Simulation summary

Within derived from HSE06, and from the study of doping limits (r2SCAN, against HSE06's band edges), ZrGe2O6 in P-31m is found to have an energy difference between the n-type and p-type doping limits of 3.01 eV. Within derived from HSE06, and from the study of doping limits (r2SCAN, against HSE06's band edges), orthorhombic Cu8SiS6 is found to have an energy difference between the n-type and p-type doping limits of 0.63 eV. MgCd2Se3 in Imm2 was studied in derived from HSE06, and from the study of doping limits (r2SCAN, against HSE06's band edges), where its energy difference between the n-type and p-type doping limits equals 2.72 eV. Within derived from HSE06, and from the study of doping limits (r2SCAN, against HSE06's band edges), wurtzite CdS in P6_3mc is found to have an energy difference between the n-type and p-type doping limits of 3.15 eV. Within derived from HSE06, and from the study of doping limits (r2SCAN, against HSE06's band edges), Zn2SnGeN4 in Pmn21 is found to have an energy difference between the n-type and p-type doping limits of 1.56 eV. Within derived from HSE06, and from the study of doping limits (r2SCAN, against HSE06's band edges), pyrochlore Lu2Sn2O7 is found to have an energy difference between the n-type and p-type doping limits of 2.87 eV. Within derived from HSE06, and from the study of doping limits (r2SCAN+rVV10, against HSE06's band edges), ordered Cd0.25Zn0.75S in P-43m is found to have an energy difference between the n-type and p-type doping limits of 3.18 eV. ZrSiO4 in I4_1/amd was studied in derived from HSE06, and from the study of doping limits (r2SCAN, against HSE06's band edges), where its energy difference between the n-type and p-type doping limits equals 5.24 eV. Sr4PdO6 in R-3c was studied in derived from HSE06, and from the study of doping limits (r2SCAN, against HSE06's band edges), where its energy difference between the n-type and p-type doping limits equals 2.06 eV. Ag2ZnSiO4 in Pc was studied in derived from HSE06, and from the study of doping limits (r2SCAN+rVV10, against HSE06's band edges), where its energy difference between the n-type and p-type doping limits equals 1.36 eV. Within derived from HSE06, and from the study of doping limits (r2SCAN+rVV10, against HSE06's band edges), Hg2CdSe2S in Cmc21 is found to have an energy difference between the n-type and p-type doping limits of 1.36 eV. Within derived from HSE06, and from the study of doping limits (r2SCAN, against HSE06's band edges), Cu2InAlSe3S in P1 is found to have an energy difference between the n-type and p-type doping limits of 1.35 eV. Sr3Ga2N4 in Pnna was studied in derived from HSE06, and from the study of doping limits (r2SCAN, against HSE06's band edges), where its energy difference between the n-type and p-type doping limits equals 1.79 eV. Cu2ZnSiSeS3 in Cm was studied in derived from HSE06, and from the study of doping limits (r2SCAN+rVV10, against HSE06's band edges), where its energy difference between the n-type and p-type doping limits equals 0.65 eV. chalcopyrite ZnGeAs2 was studied in derived from HSE06, and from the study of doping limits (r2SCAN, against HSE06's band edges), where its energy difference between the n-type and p-type doping limits equals 1.36 eV. Within derived from HSE06, and from the study of doping limits (r2SCAN+rVV10, against HSE06's band edges), zinc-blende ZnSe is found to have an energy difference between the n-type and p-type doping limits of 3.03 eV.